Computed values

Task: estimate the hybrid DFT (HSE06) result for hole-type charge carriers in TbCuPb (P6<sub>3</sub>mc, #186).
Answer: absolute Seebeck coefficient S(T = 600 K) at doping level N = 1e+18 cm⁻³ -20 μV/K, absolute Seebeck coefficient S(T = 600 K) at doping level N = 1e+19 cm⁻³ -20 μV/K, absolute Seebeck coefficient S(T = 600 K) at doping level N = 1e+20 cm⁻³ -19 μV/K and absolute Seebeck coefficient S(T = 600 K) at doping level N = 1e+21 cm⁻³ 6 μV/K

Task: estimate the r2SCAN + SOC result for conduction-band electrons in SrYCuSe<sub>3</sub> (Cmcm, #63).
Answer: absolute Seebeck coefficient S(T = 600 K) at doping level N = 1e+18 cm⁻³ -540 μV/K, absolute Seebeck coefficient S(T = 600 K) at doping level N = 1e+19 cm⁻³ -343 μV/K, absolute Seebeck coefficient S(T = 600 K) at doping level N = 1e+20 cm⁻³ -160 μV/K and absolute Seebeck coefficient S(T = 600 K) at doping level N = 1e+21 cm⁻³ -48 μV/K